Simulation summary

Compound, Symmetry, Method, Remark, Alloy formation enthalpy from the R3̄m parent compounds RbPt₂Se₃ and RbPt₂S₃ [meV atom⁻¹]
RbPt₂Se₂S, "C2/m, no. 12", DFT-LDA, doubtful: it includes the strain energy of another functional's geometry, -1.616